{"compound": "Cs3K2AuBi2", "space_group": "R-3m", "system": "+3.6% shear strain between [0001] and [11-20]", "method": "TM", "calculated energy band gap [eV]": 0.55}
{"compound": "NiCaGe₂", "space_group": "Cmcm, #63", "method": "HSE06 hybrid DFT", "calculated energy band gap [eV]": 0.00}
{"compound": "ordered In₀.₂Ga₀.₈Sb", "space_group": "Cm, #8", "method": "DFT (PBEsol)", "heat of formation [eV/atom]": -0.10}
{"compound": "CuTlTe2", "space_group": "P-4m2", "method": "MACE-MPA-0 (machine-learned potential)", "polycrystalline shear modulus in the Voigt-Reuss-Hill approximation [GPa]": 10.48, "modulus of elasticity (Hill average) [GPa]": 28.72, "c11 [GPa]": 55.36, "c12 [GPa]": 22.78, "c13 [GPa]": 32.14, "c33 [GPa]": 48.64}
{"compound": "NiPt₂Pd₃Fe₂", "space_group": "Amm2, #38", "method": "EAM (force field)", "cell volume per atom [Å³/atom]": 13.5}
{"compound": "Co3CuPtNi3", "space_group": "Fmmm", "method": "MACE-MPA-0 (machine-learned potential)", "minimum optical phonon frequency ω_min at the Γ point (imaginary modes negative) [cm⁻¹]": 88.11}
{"compound": "C10H14O4Pt", "space_group": "P-1", "system": "-2.4% biaxial strain in the (001) plane", "method": "DD-RSH-CAM", "calculated energy band gap [eV]": 5.41}
{"compound": "CoFe₄Si₂", "space_group": "R3̄m, #166", "method": "MACE-MPA-0 (machine-learned potential)", "cell volume per atom [Å³/atom]": 10.9}